r2SCAN+U predicts that ZrTaVO6 (P42nm) has a heat of formation of -3.22 eV/atom.

r2SCAN meta-GGA predicts that CuAl (C2/m) has a heat of formation of -0.17 eV/atom. In the lab, CuAl (η2, C2/m) shows a formation enthalpy of -39.9 kJ/mol.

r2SCAN meta-GGA gives Cu<sub>3</sub>Ni<sub>2</sub>Hf<sub>2</sub> (C2/m) a heat of formation of -0.28 eV/atom.

r2SCAN meta-GGA predicts that Mg<sub>17</sub>Eu<sub>2</sub> (P6<sub>3</sub>/mmc) has a heat of formation of -0.06 eV/atom.

r2SCAN meta-GGA predicts that RhSr<sub>2</sub>F<sub>7</sub> (P2<sub>1</sub>/c) has a heat of formation of -3.29 eV/atom.

r2SCAN+rVV10 predicts that C<sub>4</sub>H<sub>8</sub>Cl<sub>4</sub>N<sub>3</sub>O<sub>2</sub>P<sub>3</sub> (Cc) has a heat of formation of -0.57 eV/atom.

r2SCAN meta-GGA gives CrV<sub>3</sub>Nb<sub>2</sub> (R-3m) a heat of formation of -0.05 eV/atom.

r2SCAN meta-GGA gives HgGd<sub>2</sub>O<sub>4</sub> (C2/m) a heat of formation of -2.81 eV/atom.

r2SCAN+rVV10 predicts that IF7 (Aea2) has a heat of formation of -1.47 eV/atom.

r2SCAN meta-GGA gives SnGa<sub>2</sub>ZnSr (Imm2) a heat of formation of -0.40 eV/atom.

r2SCAN+U+rVV10 predicts that K2CdVCl6 (Fm-3m) has a heat of formation of -1.77 eV/atom.

r2SCAN+rVV10 predicts that C<sub>16</sub>H<sub>15</sub>N<sub>3</sub>O<sub>2</sub>S (P-1) has a heat of formation of -0.07 eV/atom.

r2SCAN+rVV10 gives IrY<sub>6</sub>As<sub>2</sub> (P-62m) a heat of formation of -0.98 eV/atom.

r2SCAN meta-GGA gives CuPd<sub>6</sub>Mg<sub>2</sub> (P4<sub>2</sub>/mnm) a heat of formation of -0.44 eV/atom.

r2SCAN meta-GGA gives AlSm2Ge6 (C2/m, No. 12) a heat of formation of -0.48 eV/atom.

r2SCAN meta-GGA predicts that InZn<sub>2</sub>Zr<sub>2</sub> (Cmmm) has a heat of formation of -0.41 eV/atom.

r2SCAN meta-GGA gives CoFe<sub>2</sub>Cr (P4/mmm) a heat of formation of 0.10 eV/atom.

r2SCAN meta-GGA gives Ir<sub>3</sub>RhY<sub>2</sub>Si<sub>4</sub> (P-4m2) a heat of formation of -1.18 eV/atom.

r2SCAN meta-GGA gives Al<sub>5</sub>Fe<sub>2</sub>Zr (Cmme) a heat of formation of -0.35 eV/atom.

r2SCAN+rVV10 predicts that PdV2Se6 (C2/m) has a heat of formation of -0.63 eV/atom.

r2SCAN+rVV10 predicts that C<sub>13</sub>H<sub>15</sub>NO (P-1) has a heat of formation of -0.16 eV/atom.

r2SCAN meta-GGA predicts that HfTa5Mo6 (Immm) has a heat of formation of -0.15 eV/atom.

r2SCAN+U predicts that VLi<sub>5</sub>O<sub>4</sub> (P-1) has a heat of formation of -2.18 eV/atom.

r2SCAN meta-GGA predicts that Fe<sub>7</sub>Mn<sub>2</sub> (P-3m1) has a heat of formation of 0.10 eV/atom.